Calculated properties

the study of a defect in DD-RSH-CAM (with r²SCAN's lattice and size correction) gives Pd(i) in red ZnP2 a defect's donor level by DD-RSH-CAM, below the conduction-band bottom of 1.56 eV and a defect's deepest level by DD-RSH-CAM, from the nearer band edge of 0.61 eV.